| formula | symmetry | case | functional | remark | principal ¹⁷⁷Hf hyperfine value (smallest in size) [MHz] | principal ¹⁷⁷Hf hyperfine value (middle in size) [MHz] | principal ¹⁷⁷Hf hyperfine value (largest in size) [MHz] |
|---|---|---|---|---|---|---|---|
| hafnium zirconium oxide HfZrO4 | Pc, #7 | yttrium–lanthanum defect pair (Y_{Hf}–La_{Zr}), polar orthorhombic phase, Hf and Zr in alternate (001) planes, charge -1, spin 1/2, about C1 symmetry, nucleus: Hf with 7 O at 2.01 to 2.34 Å, 2.06 Å from the atom with the most spin | HSE06 | this charge is never the stable one; the isotropic part lacks core polarization | -23.5 | -24.4 | -27.1 |
| zircon-type HfSiO4 | - | silicon–nitrogen defect pair (Si_{Hf}–N_{O}), charge 0, spin 1/2, about Cs symmetry, nucleus: Hf with 7 O at 2.11 to 2.25 Å and 1 N at 2.41 Å, 2.41 Å from the atom with the most spin | HSE06 | the isotropic part lacks core polarization | -12.4 | -12.5 | -14.5 |
| monoclinic HfO2 | P21/c | Ca on Hf's site next to interstitial H, charge 0, spin 1/2, about C1 symmetry, nucleus: Hf with 7 O at 2.05 to 2.28 Å, 2.12 Å from the atom with the most spin | HSE06 | this charge is never the stable one; the isotropic part lacks core polarization | -15.3 | -16.0 | -17.6 |
| bixbyite Y2O3 | - | hydrogen–hafnium defect pair (H_{i}–Hf_{Y}), charge +1, spin 1/2, on the Y site with 6 O at a mean 2.28 Å, about C1 symmetry, nucleus: Hf with 6 O at 2.11 to 2.12 Å, part of the defect, 4.42 Å from the atom with the most spin | HSE06 | this charge is never the stable one; the isotropic part lacks core polarization | 4.60 | 4.63 | 6.34 |